crystal & space group & case & method & work function [eV] \\
\hline
HfZr2 & C2/m & (11-2) surface & r²SCAN & 3.20 \\
LuIrPo & F-43m & (110) surface & r2SCAN+rVV10 & 3.70 \\
Ba$_3$Mo$_4$Ru$_2$P$_6$ & I4/mmm, no. 139 & (001) slab & PBE & 1.29 \\
CuZnS2 & P-4m2 & (116) surface & r²SCAN & 5.96 \\
titanium diphosphide & Pnma, no. 62 & (210) slab & r²SCAN & 4.45 \\
SrTh3Au2 & P4/mmm & (110) surface & r²SCAN & 3.24 \\
ZrGaSb & P4/nmm, no. 129 & (001) slab & r²SCAN & 4.30 \\
CeP2 & P21/c & (010) surface & r2SCAN+rVV10 & 3.69 \\
Zr$_2$Si$_2$AsTe & I4/mmm, no. 139 & (001) slab & r²SCAN & 4.83 \\
GaZrSe & I4/mmm, no. 139 & (001) slab & r2SCAN+rVV10 & 5.24 \\
LaScSi & P4/nmm, no. 129 & (001) slab & PBE & 2.42 \\
B2 ScRu & Pm-3m & (211) surface & PBE & 3.71 \\